Computed values

TiCl$_{4}$ adsorbed on the hydroxylated monoclinic ZrO$_{2}$ (001) surface (7.5 bridging OH/nm²), adsorbed without dissociation, 0.93/nm² | r2SCAN+rVV10 (remark: at best metastable, as a reacted form is lower in r2SCAN+rVV10) | shortest Cl(adsorbate)-Zr(surface) bond length: 2.73 Å | shortest Ti(adsorbate)-O(surface) bond length: 1.87 Å | shortest O-H···Cl hydrogen bond length, from surface H to acceptor Cl: 2.23 Å | maximum adsorption-induced Ti–Cl bond length change: 0.249 Å
AlMe2Cl adsorbed on the bare ZrN(100) surface, adsorbed without dissociation, 0.73/nm² | r2SCAN+rVV10 | shortest Cl(adsorbate)-Zr(surface) bond length: 2.79 Å | shortest C(adsorbate)-Zr(surface) bond length: 2.69 Å | shortest Al(adsorbate)-N(surface) bond length: 1.90 Å | maximum adsorption-induced Al–Cl bond length change: 0.128 Å | maximum adsorption-induced Al–C bond length change: 0.075 Å | maximum adsorption-induced C–H bond length change: 0.013 Å